Computed values

formula  case  functional  remark  quadrupole coupling constant C_Q of ¹¹⁵In [MHz]
amorphous InGaZnO4 quenched at 3 K/ps  In atom (bonded to 6 O; 2.85 Å from the defect) at interstitial H (charge -1; as a hydroxyl; nearest metals Ga at 2.3 Å, Ga at 2.5 Å, In at 2.7 Å, In at 2.9 Å and Ga at 2.9 Å)  HSE06 on r²SCAN geometries  such values missed their lab check, which had only other elements; a learned potential made the glass; it may ionize in a larger cell; metals trap two of the electrons, and in HSE06 such forms are almost never as stable as charge +1; includes a lasting rearrangement of the glass; the sign means little, as η is near 1  224